First-principles data

TbTh2Al6 (P6/mmm) by r2SCAN → formation energy per atom -0.50 eV atom⁻¹
Cs$_{3}$MgICl$_{4}$ (I4/mcm) by DD-RSH-CAM with spin-orbit coupling → calculated VBM–CBM gap 6.79 eV
(103)-oriented NdNi2GeSi surface (I4mm, #107) by RPBE → energy of nitrogen adsorption with the revised Perdew–Burke–Ernzerhof (RPBE) functional -0.48 eV
Sc$_{2}$Os (I4/mmm) by PBE → formation energy per atom -0.39 eV atom⁻¹
AlOI (aluminum oxyiodide) (Pca2$_{1}$) by r²SCAN+D4 → formation energy per atom -2.12 eV atom⁻¹
Mg$_{2}$AlO$_{2}$(PO$_{4}$) (C2/m) by r2SCAN → hole self-trapping energy 1.59 eV, self-trapped hole level depth 3.48 eV
Li$_{2}$SnF$_{6}$ (lithium hexafluorostannate) (P-31m) by r²SCAN+rVV10 → conduction-band effective mass 0.81 m_e
(100) LiGeBO$_{4}$ surface (I-4) by r²SCAN+rVV10 → ionization energy (IE) calculated with a semilocal XC functional 9.38 eV, EA (semi-local DFT) 3.88 eV
La$_{2}$C$_{2}$Cl (Imma) by r2SCAN → calculated density 5.40 g/cm^3, decomposition energy (negative if stable) 117 meV/atom, E$_{coh}$ 5.92 eV atom⁻¹, density of states at the Fermi level 0.55 per eV per atom
bixbyite In2O3 (Ia-3) by DD-r²SCANH with spin-orbit coupling → calculated VBM–CBM gap 3.50 eV; vs measured: band gap 2.9 eV (bixbyite)
CdBr2 (P-3m1) by r²SCAN+rVV10 → calculated density 5.25 g/cm^3, decomposition energy (negative if stable) -110 meV/atom, E$_{coh}$ 2.48 eV atom⁻¹; vs measured: CdBr2 (R-3m): density 5192 kg/m³ (298 K), cohesive energy 155 kcal/mol, or 2.24 eV per atom (total bonding energy per mole of formula units)
ThOsIrAsP (P4/nmm), (001) surface by PET-MAD, on structures that it relaxed and DFT didn't (remark: on the Th side of (001), nearest to Ir) → MLIP activation barrier E$_{a}$ for dissociation of adsorbed N$_{2}$ at MLIP-optimized geometries 1.10 eV, MLIP transition-state energy for N$_{2}$ dissociation on MLIP-relaxed structures -0.77 eV, machine-learned force field (MLFF) energy of side-by-side N$_{2}$ dissociation products at MLFF-optimized geometries -2.13 eV
W12HgC11 (P-6m2), (0001) surface by r2SCAN → surface energy 1.36 J m⁻²
Sr2Sn (P42/mnm) by r2SCAN → formation energy per atom -0.54 eV atom⁻¹
GaN: GaN with 1 C, 1 Mg and 1 H added, and 1 Ga and 1 N removed, in charge state −1, structure 5beb82 by PBEsol → net change in energy since the start -0.21 eV
Si: silicon with 3 B, 1 N and 1 H added, and 3 Si removed, in charge state −2, structure 9dd3e1 by PBEsol → net change in energy since the start -0.05 eV